Simulation summary

| Formula | System | Method | Remark | Result |
|---|---|---|---|---|
| acid hydrolysis of the In–O bond in the In$_2$O$_3$ cluster model In(OH)F(H$_2$O)-OIn(OH)$_2$(H$_2$O) by aqueous H$_3$O⁺ | 3 further explicit waters, etchant at 1 mol/L, hydrolysis | ωB97M-V/C-PCM//B3LYP-D4 | this method missed its lab check; the change with temperature is unreliable; the metal has fewer neighbors than in many solids, so may react far more easily than its film; the metal may hold too few waters; ωB97M-V's barriers on metals are below measured ones; forms with a further bridge, which can be much lower, were left out | log10 of the Eyring rate per bond in s⁻¹ (80 °C, 1 mol/L of etchant) 6.2; log10 of the Eyring rate per bond in s⁻¹ (160 °C, 1 mol/L of etchant) 7.3 |
| hexagonal gallium mononitride | Be–Mg complex (Be$_\text{i}$–Mg$_\text{Ga}$), charge +1, Cs symmetry, local vibrational mode: the 3rd highest of 8, mostly of atoms other than the defect's Be, in a phonon gap | RPBE at r2SCAN's lattice | its lab check passed, but had no case like this | harmonic wavenumber 503 cm-1 |
| In-Ga-Zn oxide (amorphous, 4:1:1 metal atomic ratio) | In atom (bonded to 5 O; 3.91 Å from the defect) at interstitial H (charge +1; as a hydroxyl; nearest metals Ga at 2.7 Å, In at 2.7 Å, In at 2.8 Å, In at 2.9 Å and In at 3.0 Å) | LAK on r2SCAN geometries | such values missed their lab check, which had only other elements; a learned potential made the glass; includes a lasting rearrangement of the glass | quadrupole coupling C_Q of ¹¹⁵In -357 MHz |
| amorphous GaZnO_x (Ga/Zn = 1/5) | O atom (bonded to 1 Ga and 3 Zn at 1.95 to 2.03 Å), defect-free, quenched sample 3 | LAK on r2SCAN geometries | such values missed their lab check; a learned potential made the glass | quadrupole coupling C_Q of ¹⁷O 1.95 MHz |
| gaseous SiMe3(acac) | name: (acetylacetonato)trimethylsilane | G0W0@ωB97X-D3(BJ)//ωB97X-D3(BJ) | not checked against measurements | binding energy of occupied level 23 (counted from the highest, with levels of like energy grouped) 22.5 eV; binding energy of occupied level 24 (counted from the highest, with levels of like energy grouped) 23.3 eV; binding energy of occupied level 25 (counted from the highest, with levels of like energy grouped) 23.9 eV; binding energy of occupied level 26 (counted from the highest, with levels of like energy grouped) 24.8 eV; binding energy of occupied level 27 (counted from the highest, with levels of like energy grouped) 31.6 eV |
| (NH$_2$ + H)/AlN(10$\bar{1}$0) at full coverage (one NH$_2$ atop each surface Al, one H atop each surface N) | band of the antisymmetric Hf-N stretch of NH2 bonded to Hf (mixed with the torsion of NH2 bonded to Al; wag of NH2 bonded to Al; one mode per cell) at the reacting site after the step N-H* + N-Hf(NH2)3* → (N)2Hf(NH2)2* + NH3 (earlier: HfCl4 binds at N-H and loses Cl as HCl, then NH3 replaces the grafted group's Cl with NH2, releasing HCl (three times)), 0.9 nm² cell | r2SCAN+rVV10 | the product may have lower forms | mean length of the stretching bonds 2.066 Å; Cartesian force constant between the bond's two atoms (along the bond) 15.4 eV/Å²; share of the named motion in the band 26 % |
| adsorbate-free InP(110) | etch step CH3F(g) → CH3 (on 1 P) + F (on 1 In) (CH3F breaking its C-F bond), 1.47 nm² cell | HSE06-D3(BJ)//r2SCAN+rVV10 | not checked against measurements | adsorption energy before reaction (negative if bound) -0.44 eV; reaction energy (from the separated reactants to the product) -1.57 eV |
| formation of the [Sn(C$_2$H$_4$NO$_2$)(OH)$_4$]⁻ anion by H⁺ release from aqueous [Sn(C$_2$H$_4$NO$_2$)(OH)$_3$(H$_2$O)] | ligand, in any protonation state: glycinate | ωB97M-V/C-PCM//B3LYP-D4 with no outer waters and a literature proton hydration energy | the same calculation in ωB97M-V/SMD missed its lab check | pKa at 25 °C 3.7 |